Computed values

| Crystal | Symmetry | Functional | Magnetic moment per atom [Bohr magnetons per atom] |
|---|---|---|---|
| AlNbMoO7 | Pnma | r2SCAN+rVV10 | 0.00 |
| zirconium manganese cobalt silicide Zr₂MnCoSi₂ | No. 11 | DFT (r2SCAN) | 0.00 |